Calculations on the (001) surface of OsSbS [P21/c] (5.8 Å film) with DFT (PBE) yield a work function of 4.61 eV.